Hg5O4Br2 (Ibam, No. 72) by r²SCAN -> static permittivity 18.5
BaCo2(PO4)2 (P-3) by r2SCAN+U and HSE06 -> static permittivity 8.8
NbTeS4 (P-1) by r2SCAN and r2SCAN+rVV10 -> static permittivity 14.0
dialuminum tritelluride (Cc, No. 9) by r2SCAN and r2SCAN+rVV10 -> static permittivity 9.7
calcium zinc oxide (Ca5ZnO6) (C2/m, No. 12) by r²SCAN -> static permittivity 45.0
Ba2MgAsP (Cmc2_1, No. 36) by r2SCAN and r2SCAN+rVV10 -> static permittivity 15.6
CaLa2RuO6 (P21/c) by r2SCAN and HSE06 -> static permittivity 21.3
magnesium vanadium oxide (MgV5O10) (P1, No. 1) by r2SCAN+U and HSE06 -> static permittivity 17.5
lithium hexafluorostannate (P4_2/mnm, No. 136) by r²SCAN -> static permittivity 6.3
Tl2P2S6 (Immm, No. 71) by r²SCAN -> static permittivity 19.6
scandium carbide (Sc4C3) (I-43d, No. 220) by r²SCAN -> static permittivity 52.0
Ca2(O2)F2 (C2/m, No. 12) by r²SCAN -> static permittivity 7.7
NaCHN4·H2O (Pmma, No. 51) by r2SCAN and r2SCAN+rVV10 -> static permittivity 3.9
barium aluminum telluride (BaAl2Te4) (P4/nbm, No. 125) by r2SCAN and r2SCAN+rVV10 -> static permittivity 9.3
calcium manganese oxide (Ca4MnO5) (I4/m, No. 87) by r2SCAN+U and HSE06 -> static permittivity 37.5
HfZrS4 (C2/m) by r2SCAN and r2SCAN+rVV10 -> static permittivity 28.0